PBEsol predicts that monoclinic Ag3Pd3Sn2 [Pm, no. 6] has a theoretical electronic band gap of 0.00 eV.

GLLB-SC predicts that tetragonal SrTiO3 (strontium titanate) [P4/mbm, no. 127] has a theoretical electronic band gap of 3.94 eV. Experiment gives SrTiO3 (cubic perovskite) a band gap of 3.25 eV (indirect).

PBE gives rhombohedral Al2O6SrZr [R32, no. 155] a theoretical electronic band gap of 3.52 eV.

HSE06@PBE gives trigonal Cd3MgO6Zn2 [P3m1, no. 156] a theoretical electronic band gap of 1.40 eV.